Calculated properties

Q: What does DD-PBE0 on HSE06 geometries give for interstitial Fe in alpha-Al2O3 (space group R-3c) (charge +3, spin 1/2, about Ci symmetry, nucleus: Al with 6 O at 1.80 to 1.97 Å and 1 Fe at 2.27 Å, 2.27 Å from the atom with the most spin, mean of 2 alike) (remark: the isotropic part lacks core polarization)?
A: The a_iso(²⁷Al) is -2.77 MHz and the ²⁷Al dipolar hyperfine coupling b (A_∥ = a_iso + 2b) is 1.45 MHz.

Task: estimate the PBEsol on HSE06 geometries result for an As-on-N substitution in wurtzite aluminum nitride (space group P63mc, No. 186) (charge +1, spin 1/2, about C3v symmetry, nucleus: Al with 4 N at 1.90 to 1.91 Å, 3.13 Å from the atom with the most spin) (remark: the isotropic part lacks core polarization).
Answer: a_iso(²⁷Al) 8.71 MHz and ²⁷Al dipolar hyperfine coupling b (A_∥ = a_iso + 2b) 0.32 MHz